Computed values

NiAl (Pm-3m), randomly placed Pt atoms on Ni sites, 6.1 per 100 lattice sites, or 12% of the Ni sites by r²SCAN on PBEsol geometries -> estimated relative weight of Ni states in the Fermi-level PDOS 83 %, estimated relative weight of Al states in the Fermi-level PDOS 9 %, estimated relative weight of Pt states in the Fermi-level PDOS 9 %
ruthenium metal (P6_3/mmc, no. 194), Sn randomly substituted for Ru, 12.0 defects per 100 lattice sites by r²SCAN on PBEsol geometries -> estimated relative weight of Ru states in the Fermi-level PDOS 97 %, estimated relative weight of Sn states in the Fermi-level PDOS 3 %